## Cs2NiSbAs (Ama2)
TASK results
calculated excess of the least direct gap over the band gap in TASK: 0.06 eV

## AgInS2 (silver indium sulfide) (Pna2_1)
TASK results
calculated excess of the least direct gap over the band gap in TASK: 0.00 eV

## AgLaOS (P4/nmm)
TASK results
calculated excess of the least direct gap over the band gap in TASK: 0.00 eV

## LiIrSiO4 (Imma)
TASK results
calculated excess of the least direct gap over the band gap in TASK: 0.02 eV

## Ag2O3 (silver(III) oxide) (Fdd2)
TASK results
calculated excess of the least direct gap over the band gap in TASK: 0.18 eV

## Li2HgS2 (I4/mmm)
TASK results
calculated excess of the least direct gap over the band gap in TASK: 0.11 eV

## HoScS3 (R32)
TASK results
remark: 4f levels left out
calculated excess of the least direct gap over the band gap in TASK: 0.16 eV

## LiZrIrSn (F-43m)
TASK results
calculated excess of the least direct gap over the band gap in TASK: 0.53 eV

## RaSrSnO4 (Aem2)
TASK results
calculated excess of the least direct gap over the band gap in TASK: 0.04 eV

## Na2CaCl4 (Imma)
TASK results
calculated excess of the least direct gap over the band gap in TASK: 0.00 eV

## beta-Na2ThF6
TASK results
calculated excess of the least direct gap over the band gap in TASK: 0.04 eV

## LiBrF4 (P4_2/m)
TASK results
calculated excess of the least direct gap over the band gap in TASK: 0.11 eV

## BaCdO2 (P6_3/mmc)
TASK results
calculated excess of the least direct gap over the band gap in TASK: 0.48 eV

## LiAgB2S4 (F222)
TASK results
calculated excess of the least direct gap over the band gap in TASK: 0.00 eV

## NaF(BF4) (P-1)
TASK results
calculated excess of the least direct gap over the band gap in TASK: 0.00 eV

## CsNa3Th2F12 (R3)
TASK results
calculated excess of the least direct gap over the band gap in TASK: 0.08 eV

## LiNbN2 (P2_1/m)
TASK results
calculated excess of the least direct gap over the band gap in TASK: 0.20 eV

## CaLuAlO4 (P4/nmm)
TASK results
calculated excess of the least direct gap over the band gap in TASK: 0.44 eV

## BaAl(BO3)F2 (BABF) (P-62c)
TASK results
calculated excess of the least direct gap over the band gap in TASK: 0.17 eV

## Li2S (lithium sulfide) (Pnma)
TASK results
calculated excess of the least direct gap over the band gap in TASK: 0.22 eV

## ScAlN2 (R-3m)
TASK results
calculated excess of the least direct gap over the band gap in TASK: 1.90 eV